DFT results

Calculations on CsZn2HP2O8 (Cmce) with r2SCAN meta-GGA yield an electric field gradient V_zz at P of 2.03 ×10²¹ V/m² and a P-site field-gradient asymmetry parameter of 0.09.